DFT results

Compound & Symmetry & System & Theory & Surface energy [J/m²] \\
\hline
orthorhombic CuSbTe$_{2}$(0 1 5) & Pnma, #62 & - & r2SCAN+rVV10 & 0.4 \\
trigonal Li$_{3}$LaAs$_{2}$(01$\bar{1}$3) & P$\bar{3}$m1, #164 & - & r2SCAN & 0.7 \\
monoclinic Pb$_{15}$CuS$_{48}$(1 0 0) & Cm, #8 & - & r2SCAN+rVV10 & 0.2 \\
monoclinic Ba$_{2}$W$_{2}$N$_{5}$(0 0 1) & P2$_{1}$/c, #14 & - & r2SCAN & 0.6 \\
tetragonal ZrTi$_{2}$Ga$_{5}$(1 1 4) & I4/mmm, #139 & - & r2SCAN & 1.5 \\
Zn3WN4 & Pmn21 & (110) surface & LDA & 1.1 \\
TaBe12 & I4/mmm & (100) surface & r2SCAN & 2.5 \\
tetragonal YPd$_{5}$P(1 1 2) & P4/mmm, #123 & - & r2SCAN & 1.3 \\
rhombohedral Lu$_{2}$CoRu$_{3}$(01$\bar{1}$5) & R$\bar{3}$m, #166 & - & r2SCAN & 2.2 \\
tetragonal La$_{2}$InTe(2 1 2) & P4/mmm, #123 & - & r2SCAN & 0.6 \\
tetragonal InGaBi$_{2}$(1 0 1) & I$\bar{4}$2d, #122 & - & r2SCAN+rVV10 & 0.5 \\
orthorhombic LiSCN(3 1 1) & Pnma, #62 & - & r2SCAN & 0.2 \\
monoclinic Bi$_{2}$MgSnO$_{6}$(1 0 0) & P2$_{1}$/c, #14 & - & r2SCAN & 0.9 \\
orthorhombic AgCdGaTe$_{3}$(3 1 0) & C222$_{1}$, #20 & - & r2SCAN & 0.3 \\
cubic Fe$_{13}$Si$_{3}$(2 1 1) & Pm$\bar{3}$m, #221 & - & r2SCAN & 2.4 \\
orthorhombic La$_{3}$NS$_{3}$(1 0 1) & Pnma, #62 & - & r2SCAN+D4 & 0.7 \\